Simulation summary

Crystal  Symmetry  System  Theory  Remark  Isotropic hyperfine parameter a for ²⁷Al [MHz]  ²⁷Al anisotropic hyperfine constant b (A∥ = a + 2b) [MHz]
wurtzite aluminium nitride  P6_3mc, #186  S_N–Zr_Al, charge -1, spin 1/2, about C1 symmetry, nucleus: Al with 3 N at 1.85 to 1.87 Å and 1 S at 2.18 Å, 3.76 Å from the atom with the most spin  HSE06  the ground state is unsure; the isotropic part lacks core polarization  33.7  2.45
alpha-Al2O3  R-3c  Ca on Al's site next to Zr on Al's site, charge +2, spin 1, about C1 symmetry, nucleus: Al with 6 O at 1.80 to 2.19 Å, 2.19 Å from the atom with the most spin  r2SCAN on HSE06 geometries  the isotropic part lacks core polarization  -8.82  0.19